DFT results

When antifluorite magnesium plumbide is calculated with SevenNet-0 (machine-learned potential), the K0 is 32 GPa. Measurements on it find a bulk modulus of 38.6 GPa (Voigt average from measured stiffnesses).
When ILuPTl (R3m) (under biaxial strain of -2.4% in the (0001) plane) is calculated with PBE+D3, the calculated min. direct gap is 2.382 eV.
We ran WC on CoNi4Si10 (R-3m) and found that its D(E) averaged from about 0.4 eV below to about 0.4 eV above EF is 0.225 states/eV per atom.
We ran PBE+D3(BJ) on IPdSb (Pca21) and found that its volume per atom is 25 Å³/atom.
When Al2In4P5Sb (Pm) (uniaxially strained by -1.5% along [001]) is calculated with PBE+D3(BJ), the conduction-band effective mass is 0.09 m_0.
We ran GGA-PBE on MgCd3S4 (Amm2) and found that its conduction-band effective mass is 0.16 m_0.
When AuAg (P-6m2) is calculated with WC (remark: doubtful), the mean Fermi velocity ⟨vF⟩ is 12.44 10⁵ m/s.
When SiSn (Cm) (uniaxially strained by -3% along [010]) is calculated with GGA-PBEsol, the calculated energy gap is 0.0 eV.